{"formula": "L12 Mg3In", "sg": "Pm-3m", "case": "r2SCAN structure", "xc": "LAK", "mean Fermi velocity [×10⁵ m/s]": 12.3}
{"formula": "monoclinic Ni₃Ta", "case": "r2SCAN-relaxed structure, a < b < c", "xc": "r2SCAN", "mean Fermi velocity [×10⁵ m/s]": 3.21}
{"formula": "η2-AlCu", "case": "r2SCAN-optimized geometry with lattice parameters b < c < a", "xc": "PBEsol", "mean Fermi velocity [×10⁵ m/s]": 11.1}
{"formula": "LaRu4B4", "sg": "P42/n", "case": "r2SCAN structure", "xc": "r2SCAN", "mean Fermi velocity [×10⁵ m/s]": 2.00}
{"formula": "Pd₉Hf₅P₇", "sg": "Amm2", "case": "r2SCAN-relaxed structure, a < c < b", "xc": "PBEsol", "mean Fermi velocity [×10⁵ m/s]": 2.46}
{"formula": "V₅Si₃", "sg": "I4/mcm", "case": "cell and coordinates from the r²SCAN meta-GGA", "xc": "r2SCAN", "mean Fermi velocity [×10⁵ m/s]": 2.18}
{"formula": "Au₂CaGe₂", "sg": "I4/mmm", "case": "cell and coordinates from the r²SCAN meta-GGA", "xc": "r2SCAN+SOC", "mean Fermi velocity [×10⁵ m/s]": 9.66}
{"formula": "L12 ZrPt3", "sg": "Pm-3m", "case": "r2SCAN structure", "xc": "HSE06", "mean Fermi velocity [×10⁵ m/s]": 8.68}